Computed values

Within HSE06@PBE, the (010) surface of CaMgF4 (Cmmm) (10.7 Å film) is found to have an ionisation energy of 9.83 eV. Within PET-OMAD-S (machine-learned potential), the (10-10) surface of beta-Nb2N (P-31m) (18.2 Å film) is found to have a surface energy σ of 2.61 J m-2.